splitting of chemisorbed CH2C(CH)CH2 into adsorbed CH2C(C)CH2 and a hydrogen adatom on Al-terminated NiAl(100) / harmonic transition-state theory on r2SCAN+rVV10//rev-vdW-DF2 (remark: the same calculation in rev-vdW-DF2 missed its lab check on barriers; an H atom lies under the surface at this top, so a lower path may exist; a much lower path may exist) / log10 of the forward rate constant in s⁻¹ at 200 °C: -5.8 / log10 of the forward rate constant in s⁻¹ at 300 °C: -2.5 / log10 of the forward rate constant in s⁻¹ at 400 °C: -0.2 / common logarithm of the rate constant of the back reaction in s⁻¹ per site, at 300 °C and unit coverages: 0.3
amorphous InZnO_x (In/Zn = 1/3), O atom (bonded to 3 In and 1 Zn at 2.08 to 2.23 Å), defect-free, quenched sample 6 / r2SCAN with semicore states (remark: such values missed their lab check; a learned potential made the glass) / ¹⁷O quadrupolar coupling constant C_Q: -2.01 MHz
reaction Mo(CH2CHCH2)Cp(CO)2* → Mo(CH2CHCH2)(CO)2* + (Cp)* on Mo(321) precovered with 1.8 CH2CHCH2 per nm², 1.67 nm² cell / harmonic transition-state theory on r2SCAN+rVV10//rev-vdW-DF2 (remark: the same calculation in rev-vdW-DF2 missed its lab check on clean surfaces' barriers; the layer rearranges into a higher form than its reference, and a lower one may exist; an adsorbate's ring lies on the surface, and has nearly left its metal; the search may have missed a lower arrangement of the layer; may be too fast, as any rise to the separated fragments isn't counted) / log10 of the forward rate constant in s⁻¹ at 200 °C: 6.1 / log10 of the forward rate constant in s⁻¹ at 300 °C: 7.3 / log10 of the forward rate constant in s⁻¹ at 400 °C: 8.2
α-Al2O3 [R-3c], Hf on Al's site next to Hf on Al's site, charge +1, spin 1/2, about D3 symmetry, nucleus: Al with 6 O at 1.81 to 2.00 Å, 2.92 Å from the atom with the most spin, mean of 6 alike / HSE06 hybrid DFT (remark: the isotropic part lacks core polarization) / smallest-magnitude principal value of the ²⁷Al hyperfine tensor: 3.50 MHz / intermediate-magnitude principal value of the ²⁷Al hyperfine tensor: 3.69 MHz / ²⁷Al principal hyperfine constant A_ii (largest in magnitude): 4.77 MHz
stibnite Sb2S3 [Pnma], substitutional Nb impurity at the Sb site, on the 4c site with 5 S neighbours at a mean 2.70 Å / HSE06 hybrid DFT / distance between Nb and its nearest neighbor S in the +2 charge state: 2.32 Å / Nb off-site displacement, q = +2: 0.18 Å / distance between Nb and its nearest neighbor S in the +1 charge state: 2.43 Å / Nb off-site displacement, q = +1: 0.15 Å / distance between Nb and its nearest neighbor S in the 0 charge state: 2.50 Å / Nb off-site displacement, q = 0: 0.22 Å
WSe2, primary knock-on selenium atom, 2H polytype, bonded to 3 W, 150-atom cell at 0 K, at r2SCAN+rVV10's lattice, kicked along [0.7 0.3 -1 0.48], 31° from pointing at a bonded neighbour, on a line that passes 0.9 Å from the Se atom 4.6 Å ahead / r2SCAN molecular dynamics / highest kinetic energy reached by any atom except the primary knock-on atom after a recoil of 6.91 eV: 2.1 eV / highest kinetic energy reached by any atom except the primary knock-on atom after a recoil of 11.9 eV: 3.9 eV / highest kinetic energy reached by any atom except the primary knock-on atom after a recoil of 20.6 eV: 6.6 eV / highest kinetic energy reached by any atom except the primary knock-on atom after a recoil of 24.8 eV: 7.7 eV / highest kinetic energy reached by any atom except the primary knock-on atom after a recoil of 29.7 eV: 8.9 eV / highest kinetic energy reached by any atom except the primary knock-on atom after a recoil of 35.7 eV: 10.2 eV
Al7BN8 [Cm], substitutional Mn impurity at the Al site, an ordered alloy, on the 4b site with 4 N neighbours at a mean 1.90 Å / DD-RSH-CAM (remark: this method missed its lab check on levels) / FWHM at 300 K of the luminescence from electron capture by a centre of charge 0: 0.70 eV
amorphous InGaO_x (In/Ga = 2/1), O atom (bonded to 2 In and 2 Ga; 2.93 Å from the defect) at an O vacancy holding two H (charge +2; as one H on metal and a hydroxyl; the missing O was bonded to 2 In and 2 Ga; nearest metals Ga at 1.9 Å, In at 2.2 Å, In at 2.3 Å, Ga at 3.3 Å and Ga at 3.5 Å) / r2SCAN meta-GGA (remark: such values missed their lab check; a learned potential made the glass) / ¹⁷O quadrupolar coupling constant C_Q: 1.70 MHz / asymmetry parameter η of the electric field gradient tensor: 0.51
aqueous cleavage of the Si-O bond of Si(CH=CH2)(CH3)2-OSiH3 (a cluster model of a silylated oxide or low-k film) by HF2⁻, 3 further explicit waters, etchant at 1 mol/L, an alternative to the lowest path found, direct path with no adduct / LC-ωPBE-D3(BJ)/SMD//B3LYP-D4 (remark: this method missed its lab check) / maximum Gibbs energy rise from the reactants or any minimum to a later transition state at 25 °C: 83.5 kJ/mol
reaction TiF4(g) + 1/2 H2(g) + NH3(g) → TiN(s) + 4 HF(g) / rev-vdW-DF2 (remark: this method missed its lab check, putting depositions too far uphill) / reaction energy (electronic): 2.73 eV / free energy of reaction, ΔG_r, at 200 °C and a partial pressure of 1 bar for each gas: 1.85 eV / free energy of reaction, ΔG_r, at 300 °C and a partial pressure of 1 bar for each gas: 1.68 eV / free energy of reaction, ΔG_r, at 400 °C and a partial pressure of 1 bar for each gas: 1.50 eV
β-ZrF4(-111) surface, reaction Zr(NH3)* + NH3(g) → Zr(NH3)2* at a top Zr atom (originally bonded to 6 F), 1.80 nm² cell / ωB97M-V//r2SCAN+rVV10 (remark: not checked against measurements; a state may be metastable) / ligand uptake energy (negative = exothermic): -0.97 eV
ceria (CeO2), substitutional Ni impurity at the Ce site, with the pure elements as reservoirs / rev-vdW-DF2 with HSE06 band edges (remark: not checked against measurements) / formation energy for E_F in the middle of the band gap: 10.40 eV / most stable charge state with the Fermi level at midgap: -2 e
low-cristobalite SiO2 (101) facet terminated by single silanols at 4.9/nm², N atom (in C2H6NSb; bonded to 2 C and Sb) of the adsorbed product of the step O-Sb(NMe2)2* + H → O-Sb(NMe2)* + HNMe2 (earlier: Sb(NMe2)3 binds at O-H and loses NMe2 as HNMe2), coverage 0.61 per nm² / HSE06 ΔSCF on r2SCAN+rVV10 geometries (remark: not checked against measurements; the product may have lower forms; less sure, as electrons probably drifted into a level that the hole pulls down) / core-level N 1s binding-energy shift (relative to N bonded to 2 C and Sb in gaseous Sb(NMe2)3): 0.32 eV
additional H atom in a-Ru70Ta30, in one cell, at the most stable site, with nearby atoms Ru 1.84, Ru 1.85, Ru 2.02, Ta 2.31, Ta 2.48 Å away / r2SCAN meta-GGA (remark: a learned potential made the glass) / Bader charge on H: -0.27 e / approximate volume change per added H atom: 1.4 Å^3 / maximum host-atom displacement d_max (found for ruthenium): 0.15 Å
the second transition state in the aqueous cleavage of the Ge-O bond of Ge(OGeH3)2(OH)-OGeH3 (a cluster model of GeO2) by water, 3 further explicit waters, in pure water, associative path; at this point: Ge-O breaks / ωB97M-V/SMD//B3LYP-D4 / Ge-O Wiberg bond order (bond to the leaving group): 0.17 / IAO-derived charge of the germanium center: 1.72 e / IAO partial charge of the leaving oxygen atom: -0.82 e
ferroelectric orthorhombic HfO2, Sr–Ta complex (Sr_Hf–Ta_Hf), charge -2, spin 1/2, about C1 symmetry, nucleus: Hf with 7 O at 2.04 to 2.24 Å, 3.44 Å from the atom with the most spin / DD-PBE0 on HSE06 geometries (remark: hardly checked against measurements for such a metal; the electron may be partly the host's own; the isotropic part lacks core polarization) / isotropic component of the ¹⁷⁷Hf hyperfine tensor: 16.0 MHz / axial part (A∥ − A_iso)/2 of the ¹⁷⁷Hf hyperfine tensor: -0.31 MHz
amorphous phase of In-Ga-Zn-O with 1:3:2 cation stoichiometry, O atom (bonded to 3 Ga; 2.75 Å from the defect) at interstitial H (charge -1; as H on metal; nearest metals In at 1.9 Å, Ga at 1.9 Å, Zn at 2.0 Å, Ga at 3.1 Å and Ga at 3.3 Å) / HSE06 on r2SCAN geometries (remark: such values missed their lab check; a learned potential made the glass; usually not the lowest form at this charge) / ¹⁷O quadrupolar coupling constant C_Q: 6.05 MHz
SiGe (F-43m) with Se on 1.56% of the Ge sites (3.7×10²⁰ cm⁻³), ordered alloy, periodic array of neutral dopants, at the undoped r2SCAN lattice, no spin-orbit coupling / r2SCAN meta-GGA (remark: not checked against measurements; its carriers are neither clearly free nor bound) / E_V(doped) − E_V(undoped) with the host cores aligned: -0.044 eV / fraction of spectral weight preserved at the valence band edge: 98 % / proportion of the VBM wavefunction residing on Se: 0.7 %
GB diffusion of Si in bcc W (along the Σ5(210)[001] STGB) / r2SCAN meta-GGA (remark: this method missed its lab check; may depend on the cell's width) / energy of the Si_W–v_W pair above the most favourable Si configuration there: 1.53 eV
amorphous InZnO_x (In/Zn = 1/1), Zn atom (bonded to 4 O; 3.96 Å from the defect) at an O vacancy (charge +2; the missing O was bonded to 4 In; nearest metals In at 1.7 Å, In at 2.5 Å, In at 2.7 Å, In at 2.7 Å and Zn at 3.5 Å) / HSE06 on r2SCAN geometries (remark: such values missed their lab check; a learned potential made the glass; the structure isn't a minimum in HSE06) / zinc-67 quadrupolar coupling C_Q: -18.1 MHz
amorphous phase of In-Ga-Zn-O with 3:2:1 cation stoichiometry, O atom (bonded to 2 In and 1 Zn; 3.61 Å from the defect) at interstitial H (charge +1; as a hydroxyl; nearest metals Zn at 2.4 Å, In at 2.5 Å, Zn at 2.5 Å, Ga at 2.6 Å and Zn at 2.7 Å) / r2SCAN meta-GGA (remark: such values missed their lab check; a learned potential made the glass; the sign means little, as η is near 1) / ¹⁷O quadrupolar coupling constant C_Q: 4.36 MHz / asymmetry parameter η of the electric field gradient tensor: 0.96
hexagonal SiC (4H, P6₃mc) containing 3.8×10²⁰ In atoms/cm³ in place of 0.781% of the C atoms, periodic array of neutral dopants, site beside 4 Si (hexagonal), at the undoped r2SCAN lattice, site symmetry 3m, no spin-orbit coupling / TASK on r2SCAN geometries (remark: not checked against measurements; another form is close in energy, and other methods may prefer it) / computed majority-spin in-gap impurity band centroid above the valence band edge: 1.29 eV / computed onset of the in-gap majority-spin impurity band (VBM set to zero): 1.09 eV / computed in-gap IB maximum, E_max − E_v (majority spin): 1.60 eV / fractional occupation of the majority-spin impurity band in the band gap: 100 % / In contribution to the majority-spin impurity band in the band gap: 32 % / degree of localisation of the majority-spin in-gap impurity band on the atoms neighbouring In: 25 %
HfZrO4 [Pc], Ga on Hf's site next to W on Hf's site, an ordered alloy, in its lowest form at each charge / HSE06 hybrid DFT (remark: the supercell may bias an open shell's anisotropy; not checked against measurements) / lowest eigenvalue of the elastic dipole tensor in charge state 0 (positive for lattice expansion): -11.2 eV / second-largest principal component of the elastic dipole tensor for charge state 0 (positive if the defect expands the lattice): -9.4 eV / largest eigenvalue of the defect force-dipole tensor at charge 0 (positive when the defect expands the lattice): -1.0 eV
AlN, Zn–H complex (Zn_Al–H_i), net spin 1 μB at charge -1 and 0 μB at charge -2 / DD-r2SCAN (remark: one charge is never the lowest (negative U); the pair isn't bound at some charges; such barriers missed their lab check, and real ones can be far lower) / classical thermal barrier for electron capture from the 1D configuration-coordinate model, starting charge state -1: 0.38 eV / Marcus activation energy for electron capture by the defect in charge state -1: 0.54 eV / Marcus barrier for valence-band hole capture by the -2 charge state: 0.59 eV